- non-crystalline In–Ga–Zn oxide with [In]:[Ga]:[Zn] = 1:1:2, O atom (bonded to 1 In, 1 Ga and 1 Zn at 1.82 to 2.29 Å), quenched sample no. 4, free of defects: DFT (r2SCAN) (remark: such values missed their lab check; a learned potential made the glass) NQCC C_Q for ¹⁷O 5.44 MHz, asymmetry parameter η of the electric field gradient tensor 0.34
- amorphous In-Ga oxide (In:Ga = 2:1), O atom (bonded to 4 In at 2.08 to 2.40 Å), defect-free, quenched sample 2: LAK on r²SCAN geometries (remark: such values missed their lab check; a learned potential made the glass) NQCC C_Q for ¹⁷O 2.19 MHz